Calculated properties

Compound & Space group & Case & Method & Result \\
\hline
CrMnB2 & Amm2 & j: 0.38, double counting: fixed, bands: r2scan, kelvin: 600 & r2SCAN+DMFT at 600 K with J = 0.38 eV and a fixed double counting, paramagnetic & paramagnet's gap by DMFT 0.0 eV; mass enhancement by DMFT 1.42; electronic heat capacity coefficient γ by DMFT, per formula unit 13.9 mJ/(mol K²); paramagnet's largest lasting local moment along one axis by DMFT 0.47 μB; largest instantaneous local moment along one axis by DMFT 1.78 μB \\
ScMn$_{6}$Sn$_{6}$ & P6/mmm & - & r2SCAN+DMFT at 600 K with a fixed double counting, paramagnetic & paramagnet's gap by DMFT 0.0 eV; largest instantaneous local moment along one axis by DMFT 3.18 μB; paramagnet's largest lasting local moment along one axis by DMFT 2.81 μB \\